{"formula": "WInO4", "sg": "P-3m1", "case": "-3% biaxial strain in the (10-10) plane", "xc": "DFT-HSE06", "lattice constant c [Å]": 7.344, "density [g/cm³]": 5.509, "mean distance to the nearest neighbour [Å]": 1.888, "shortest distance from W to its first shell of neighbours [Å]": 1.736, "longest distance from W to its first shell of neighbours [Å]": 1.795, "strain normal to the (10-10) plane [%]": 2.002}